Simulation summary

ωB97M-V/SMD//B3LYP-D4 with no outer waters gives the aqueous [Hf(HO2)(OH)3(H2O)2] complex (distorted pentagonal bipyramidal, singlet, ligand bound by 1 O and 1 OH, protonated at coordinated O; ligand, in any protonation state: peroxide) an IAO-derived charge on the hafnium atom of 1.69 e, an IAO fragment charge of the HO2 ligand of -0.47 e, an average IAO charge per water ligand of 0.18 e, an average OH ligand charge (IAO) of -0.52 e and an IAO charge on the most positive H of 0.437 e.
r²SCAN gives an O atom (bonded to 4 In; 3.49 Å from the defect) at interstitial H (charge +1; as a hydroxyl; nearest metals Ga at 2.4 Å, In at 2.5 Å, Ga at 2.5 Å, In at 2.5 Å and In at 2.6 Å) in a-InGaO (In:Ga = 3:1) (remark: such values missed their lab check; a learned potential made the glass; the structure isn't a minimum in HSE06) an oxygen-17 quadrupolar coupling C_Q of 1.78 MHz and a quadrupolar asymmetry parameter ηQ of 0.47.
LAK on r2SCAN geometries predicts that 4H-SiC:Ga (P63mc, [Ga] = 1.3×10²¹ cm⁻³, 2.78% of Si sites) (periodic array of neutral dopants, site beside 4 C (hexagonal), at the undoped r2SCAN lattice, site symmetry 3m, no spin-orbit coupling) (remark: not checked against measurements; another form is close in energy, and other methods may prefer it) has a doping-induced valence band edge shift (aligned at the host cores) of 0.171 eV, a remaining spectral weight at the top of the valence band of 78 %, a Ga share of the VB edge of 6.0 %, a change in CBM energy due to doping, with the host atom cores as reference of 0.092 eV, a band-unfolding weight of the CBM state of 98 % and a fraction of the conduction band edge state on gallium of 0.9 %.
r2SCAN+rVV10 predicts that substitutional N on the S site in freestanding 1T-ZrS2 monolayer (remark: such values missed their lab check) has an E(+2/+1) - E_VBM of -0.31 eV, an E_CBM - E(+2/+1) of 1.84 eV, a position of the +2/+1 defect transition level relative to E_vac of -7.11 eV, an E(+1/−1) - E_VBM of -0.02 eV, an E_CBM - E(+1/−1) of 1.56 eV and a position of the +1/-1 defect transition level relative to E_vac of -6.82 eV.
optB88-vdW//rev-vdW-DF2 gives the reaction NH3* + I* → NH2* + HI* on Ni-terminated δ-Ni2Si(100) (axes b < a < c) (remark: not checked against measurements) a ΔE of reaction with adsorbates at infinite separation of 1.64 eV.
r²SCAN gives Y(Al)-V(Al) in wurtzite aluminum nitride (net spin 1 μB at charge -2 and 0 μB at charge -3, in a metastable form at charge -3) a ΔQ in the one-dimensional configuration coordinate diagram (-2/-3) of 2.06 amu^½ Å and a maximum atomic displacement between charge states -2 and -3 of 0.30 Å.
rev-vdW-DF2 predicts that CH3Cl adsorbed on N/Ti-terminated TiN(100) has a ZPE change on adsorption of 0.03 eV, a Bader charge on the adsorbate (net) of -0.03 e, a Δφ on adsorption at 1.07 nm² per adsorbate of -0.36 eV and a highest adsorbate normal-mode frequency (harmonic approximation) of 3079 1/cm.
r2SCAN+rVV10 gives the reaction Si-N + H2 → Si-H + H-N of one molecule with one Si-N bond in amorphous-phase Si2N2O (at one 1.73 Å bond picked as typical, with the attacked Si bonded to 1 O and 3 N, and the leaving N to 3 Si at angles of 86° and 119° to the bond, with the molecule beside it, before it reacts) (remark: a learned potential made the glass) a r(Si_attacked–N_leaving) of 1.73 Å, a distance of the molecule's attacking hydrogen atom from the attacked silicon atom of 3.60 Å, a r(attacking H···transferred H) of 0.74 Å and an interatomic distance between the departing N and the migrating H of 2.23 Å.